DFT results

The reaction [C2HN3]H* + RuO4 → [C2HN3]ORuO2(OH)* at a full inhibitor layer of 1,2,4-triazole (bound by triazole + OH* → C2H2N3* + H2O; 3.4 per nm²) on amorphous SiO2 with 4.1 OH per nm² (1.45 nm² cell) was studied in HSE06-D3(BJ)//r2SCAN+rVV10 (remark: not checked against measurements; one patch of a glass that a learned potential made; the slab has a lower form), where its transition-state energy (relative to the separated reactants) equals 0.64 eV, its activation barrier (from the adsorbed state) equals 1.15 eV and its reaction energy (from the separated reactants to the adsorbed products) equals -2.39 eV.